| Compound | Space group | System | Theory | Remark | Result | experiment |
|---|---|---|---|---|---|---|
| Ga₂AgPSe₂ | I4̄m2 | - | HSE06 | - | computed minimum direct band gap 1.343 eV | - |
| Cd₄SSe₂Te | P3m1 | - | r2SCAN | - | computed minimum direct band gap 0.482 eV | - |
| ThK₂Br₆ | P3̄1m | +1% uniaxial strain along [11-20] | r2SCAN+D3(BJ) | - | computed minimum direct band gap 4.503 eV | - |
| Al₂InBAs₄ | Amm2 | - | HISS+SOC | - | computed minimum direct band gap 0.864 eV | - |
| SrBa₃O₄ | Pm3̄m | - | r2SCAN | - | computed minimum direct band gap 2.509 eV | - |
| Ga₂ScN₃ | Immm | on the lattice of ScIn2N3 | HSE06 | - | computed minimum direct band gap 1.417 eV | - |
| Li2Mg2AlGaO6 | C2 | - | DD-r2SCANH | - | computed minimum direct band gap 7.921 eV | - |
| Ge2Si | Imm2 | - | TM | doubtful: the cell isn't fully relaxed | computed minimum direct band gap 0.993 eV | - |
| BaCa2PAs | P4mm | on the lattice of BaCa2PSb | HSE06 | - | computed minimum direct band gap 2.293 eV | - |
| InKTe₂ | I4̄m2 | - | r2SCANh | - | computed minimum direct band gap 1.714 eV | - |
| CdSnTe₂ | P3m1 | - | HSE06 | - | computed minimum direct band gap 0.449 eV | - |
| Li₂KCsTe₂ | P3̄m1 | - | revPBE0+SOC | - | computed minimum direct band gap 3.915 eV | - |
| VTl₃O₄ | Imm2 | +0.75% uniaxial strain along [100] | MN12-SX | - | computed minimum direct band gap 3.772 eV | - |
| TaLu₃O₇ | C222₁ | on the lattice of La3TaO7 | DD-PBE0 | - | computed minimum direct band gap 5.706 eV | - |
| AlGaB₂N₄ | R3m | -1% biaxial strain in the (0001) plane | r2SCAN50 | - | computed minimum direct band gap 8.140 eV | - |
| Al₃Ga₂P₅ | Imm2 | on the lattice of Ga2Al3As5 | HSE06 | - | computed minimum direct band gap 2.519 eV | - |
| hexagonal CdSe | - | -2.25% uniaxial strain along [11-20] | DD-r2SCANH | - | computed minimum direct band gap 1.588 eV | unstrained CdSe (α, P63mc): band gap 1.74 eV (298 K) |
| NaTe | P1̄ | - | r2SCANh | - | computed minimum direct band gap 1.517 eV | - |
| Pt₄Se₃S₅ | P3m1 | - | HSE06+D3(BJ) | doubtful: it relaxed to a cell whose proportions differ from the given one's by over 8% | computed minimum direct band gap 0.715 eV | - |
| Li₂NaKSe₂ | P4mm | on the lattice of KNaLi2S2 | WC | - | computed minimum direct band gap 2.575 eV | - |
| chalcopyrite-type SnZnSb₂ | - | +1.5% biaxial strain in the (110) plane | HSE06 | - | computed minimum direct band gap 0.276 eV; strain energy Es 4.687 meV/atom; average in-plane normal stress (+ tensile, − compressive) 1.667 GPa | unstrained SnZnSb2 (chalcopyrite, I-42d): band gap 0.4 eV (298 K) |
| GeSc₂Se₄ | R3m | - | HISS+SOC | - | computed minimum direct band gap 1.522 eV | - |
| CdScNaH₆ | P6̄ | - | HSE06 | - | computed minimum direct band gap 4.116 eV | - |
| SnSi₄ | Imm2 | - | PBEsol | - | computed minimum direct band gap 0.336 eV | - |
| Ba2HFI2 | P-4m2 | +0.8% uniaxial strain along [110] | r2SCAN | - | computed minimum direct band gap 4.104 eV | - |
| GaAl₃C₂O₂ | Fmm2 | +1.6% uniaxial strain along [010] | HISS | - | computed minimum direct band gap 2.919 eV; strain energy Es 2.137 meV/atom; uniaxial stress (tension positive) 3.807 GPa | - |
| BiLi₄K₂Sb | Pmm2 | -0.75% uniaxial strain along [001] | HSE06 | - | computed minimum direct band gap 1.101 eV; strain energy Es 0.060 meV/atom; uniaxial stress (tension positive) -0.092 GPa | - |
| Pb3MgSe2Te2 | R3m | - | r2SCANh+SOC | - | computed minimum direct band gap 0.945 eV | - |
| Cu2ZnSiS4 | Pc | +0.75% biaxial strain in the (001) plane | HSE06 | - | computed minimum direct band gap 3.036 eV | unstrained Cu2ZnSiS4 (wurtz-stannite, Pmn21): smallest direct gap 3.48 eV (single crystal, E parallel to c, extrapolated to 0 K, piezoreflectance) |
| In2SeS | Cm | - | DD-r2SCANH | - | computed minimum direct band gap 2.243 eV | - |
| Al₃GaAs₄ | Cm | - | r2SCAN | - | computed minimum direct band gap 1.479 eV | Ga0.25Al0.75As (alloy, F-43m): smallest direct gap 2.42 eV (300 K, Schottky barrier photoresponse) |
| BiSAt | P2₁/m | +3% uniaxial strain along [100] | HSE06+D3(BJ) | - | computed minimum direct band gap 1.950 eV | - |